crystal & space group & system & theory & remark & result \\
\hline
NaLuO$_2$ & I4$_1$/amd, No. 141 & +2.25% biaxial strain in the (001) plane & GGA-PBE & - & relative change in the (001) interplanar spacing -2.014 % \\
YbNi$_2$SiGe & I4mm, No. 107 & - & PET-OMat-S (machine-learned potential) & - & bulk modulus 130 GPa \\
Zn$_3$SnTe$_4$ & P4/mmm, No. 123 & - & PET-OMAD-S (machine-learned potential) & - & bulk modulus 56 GPa \\
InAlN$_2$ & Pmn2$_1$, No. 31 & at 3 GPa & GGA-PBE & without LO-TO splitting & highest phonon wavenumber at q = 0 (without LO–TO splitting) 723 cm⁻¹ \\
dhcp Co & P6$_3$/mmc, No. 194 & - & vdW-DF-cx & - & lowest q = 0 optical phonon frequency ν$_{opt}$ (minus sign if imaginary) 114.2 cm⁻¹ \\
YSc$_2$In$_3$N$_6$ & C2/m, No. 12 & - & GGA-PBEsol & doubtful & electron effective mass m* 0.62 m_e \\
TlAsI$_4$ & Cmmm, No. 65 & on the lattice of TlSbI4 & GGA-PBEsol & - & lowest q = 0 optical phonon frequency ν$_{opt}$ (minus sign if imaginary) -59.73 cm⁻¹ \\
Pb$_3$GeSe$_4$ & Pm$\bar{3}$m, No. 221 & on the lattice of Ba3GeSe4 & PET-MAD-S 1.6 (machine-learned potential) & - & bulk modulus 23 GPa \\
hcp Ag & - & - & PBE+D4 & - & DOS within ~0.2 eV of E$_F$ 0.285 states/eV per atom; average band velocity magnitude at E$_F$ 12.77 10⁵ m/s \\
ScAlO$_3$ & R3c, No. 161 & - & GGA-PBE & doubtful & electron effective mass m* 2.84 m_e \\
Ga$_3$AlN$_4$ & P3m1, No. 156 & at 20 GPa & GFN1-xTB (tight binding) & - & volume 11.1 Å³/atom \\
PdNiSi$_2$ & P2$_1$, No. 4 & -2.25% uniaxial strain along [001] & GGA-PBEsol & - & DOS within ~0.2 eV of E$_F$ 0.319 states/eV per atom; energy relative to the unstrained structure 1.509 meV atom⁻¹ \\